Simulation summary

compound	space group	functional	remark	highest Γ-point phonon frequency [cm^-1]
tetragonal InBSb2	P-4m2	LDA	without LO-TO splitting	506